Computed values

| Formula | Case | Theory | Remark | Electric quadrupole coupling constant C_Q of the O-17 nucleus [MHz] | Asymmetry parameter of the nuclear quadrupole interaction |
|---|---|---|---|---|---|
| amorphous InGaZnO4 generated with a cooling rate of 3 K/ps | O atom (neighbours Zn at 1.97 Å (which has 4 O), Zn at 1.98 Å (4 O), In at 2.22 Å (6 O), In at 2.35 Å (5 O); 2.48 Å from the defect) at an O vacancy holding one H (charge +1; as H on metal; the missing O was bonded to 2 In and 1 Zn; nearest metals Zn at 2.1 Å, In at 2.1 Å, In at 2.1 Å, Ga at 3.0 Å and Zn at 3.5 Å) | LAK on r2SCAN geometries | such values missed their lab check; a learned potential made the glass | -4.01 | 0.63 |